With LAK on r2SCAN geometries, we obtain for a Ga atom (bonded to 5 O; 2.59 Å from the defect) at interstitial H (charge +1; as a hydroxyl; nearest metals Ga at 2.5 Å, In at 2.6 Å, Ga at 2.6 Å, In at 2.6 Å and Ga at 2.7 Å) in amorphous indium gallium oxide with an atomic In:Ga ratio of 1:5 (remark: such values missed their lab check; a learned potential made the glass) a quadrupole interaction constant C_Q of the ⁷¹Ga nucleus of 9.3 MHz.